crystal, space group, system, method, remark, ΔE_sub [eV]
C14 TaCo2, -, "Mn on the Co site (site 1 of 2), 1 in 24", HSE06 hybrid DFT, "doubtful: the cells may be in different spin or electronic states, so their differences needn't come from the stated change", 0.4
1T-TiS2, -, "Sb on the S site, 1 in 18", r2SCAN meta-GGA, doubtful: it includes the strain energy of another functional's geometry, 2.4
tetragonal Nb3Te2, I4/mmm, "I on the Te site, 1 in 10", rev-vdW-DF2, -, 0.4
ScZrPd4Ga2, P-6m2, "Ag substituting for Pd (next to 3 Ga, 4 Pd, 3 Sc and 1 Zr), 1 in 16", DFT (PBEsol), -, 1.1
chalcopyrite CdSnAs2, I-42d, "Sb substituting for Sn, 1 in 8", DFT-LDA, doubtful, 0.9
In2SbBi, P-4m2, "Tl substituting for In, 1 in 16", DFT-LDA, doubtful: it includes the strain energy of another functional's geometry, 0.5
tetragonal Pt6AgSn, P4/mmm, "Li on the Ag site, 1 in 4", mBEEF, doubtful: it includes the strain energy of another functional's geometry, -2.2
monoclinic BiInSb2Te6, Cm, "Br on the Te site (site 3 of 6), 1 in 18", optPBE-vdW, doubtful: it includes the strain energy of another functional's geometry, -0.6
hexagonal ZrO, -, "Co on the Zr site (3-fold site), 1 in 18", r2SCAN+rVV10, -, 5.0
rock-salt ZrC, Fm-3m, "Ca on the Zr site, 1 in 16", HSE06 hybrid DFT, doubtful: it includes the strain energy of another functional's geometry, 5.3
monoclinic InSbS, C2/m, "Te on the S site, 1 in 12", HSE06+D3(BJ), doubtful: it includes the strain energy of another functional's geometry, 0.8
orthorhombic CsNaTiO3, Cmcm, "P on the O site (6-fold site), 1 in 18", DFT (PBEsol), doubtful: it relaxed to a cell whose proportions differ from the given one's by over 8%, 6.2
trigonal Ba3Ru2NiO9, P-3m1, "Fe on the Ru site, 1 in 4", r2SCAN+rVV10, not the ground state, 0.0
trigonal TaMo3S7Se, P3m1, "Cl on the Se site, 1 in 4", rVV10, -, 0.2
Pd2AgCu5, I4/mmm, "Ga substituting for Cu (next to 2 Ag, 6 Cu and 4 Pd), 1 in 20", DFT (PBEsol), -, -1.2
4H(a)-TaSe2, -, "Pd on the Ta site (site 1 of 3), 1 in 16", rVV10, "doubtful: the cells may differ in a second way, such as a distortion that only some of them made, so their differences needn't come from the stated change", 1.5
WC-type RuB, -, "Ir on the Ru site, 1 in 18", r2SCAN meta-GGA, -, 0.0
rhombohedral SrPd2Bi, R-3m, "P on the Bi site, 1 in 8", PET-OMat-S (machine-learned potential), -, 0.0
hexagonal Hf5TiN6, P-6m2, "Sn on the Ti site, 1 in 4", SOGGA, doubtful: it includes the strain energy of another functional's geometry, 6.3
orthorhombic Ba2Ag4InSn3, C222, "Ge on the Sn site (5-fold site), 1 in 9", DFT (PBEsol), -, 0.2
tetragonal MnAl, P4/mmm, "Zr on the Mn site, 1 in 16", r2SCAN meta-GGA, doubtful: it includes the strain energy of another functional's geometry, 0.6
tetragonal BaSrRu2O6, I-42m, "Sb on the Ru site, 1 in 6", DFT (PBEsol), doubtful, -1.0
Cs2SnSb2, C2/c, "Si substituting for Sb, 1 in 12", DFT (PBEsol), -, 1.5
tetragonal Au12CuIn3, P4/mmm, "Pb on the In site (site 1 of 2), 1 in 6", OFR2, doubtful: it includes the strain energy of another functional's geometry, 0.9